crystal  space group  case  experiment  theory  remark  result
(0001) BiAlTeO₆ surface  P312, trigonal  -  -  r2SCAN meta-GGA  may be polar  surface energy σ 2.36 J m⁻²
BaInGeF  P3m1, trigonal  temperature: 300, grain: 20  -  Boltzmann equation in r2SCAN  -  BTE-calculated mean phonon thermal conductivity κph at room temperature using the r²SCAN functional 1.60 W m-1 K-1; κ_lat along the lowest-conductivity axis (T = 300 K, BTE, r²SCAN) 0.99 W m-1 K-1; max/min LTC anisotropy at room temperature (DFT-r2SCAN + BTE) 1.92; mean relative phonon linewidth at room temperature (BTE, r2SCAN) 5.67 %; coherence fraction κC/(κP + κC) at room temperature from r2SCAN BTE calculations 7.46 %; average lattice thermal conductivity at room temperature for a grain size of 20 nm (r2SCAN) 0.959 W m-1 K-1
Y₆WO₁₂  R3̄, rhombohedral  -  formation enthalpy = -6694 kJ/mol, or -3.6515 eV/atom  r2SCAN+rVV10  -  ΔHf -3.68 eV atom⁻¹
(015) BiCuTe₂ surface  Pnma, orthorhombic  -  -  r2SCAN meta-GGA  -  surface energy σ 0.25 J m⁻²